First-principles data

At the r2SCAN level, interstitial oxygen next to a chlorine-for-oxygen substitution in monoclinic O2Zr (space group P2_1/c) (charge +1, on the O site with 3 Zr at 2.05 to 2.16 Å) shows a Bader effective charge of an individual O atom at a distance of 2.7 Å from the defect center of -1.30 e, a Bader effective charge of an individual O atom at a distance of 2.9 Å from the defect center of -1.35 e, a Bader effective charge of an individual O atom at a distance of 3.2 Å from the defect center of -1.35 e, a Bader effective charge of an individual O atom at a distance of 3.3 Å from the defect center of -1.35 e, a Bader effective charge of an individual Zr atom at a distance of 3.3 Å from the defect center of 2.67 e and an average partial charge from Bader analysis of 2 oxygen atoms 3.5 Å away from the defect center of -1.29 e.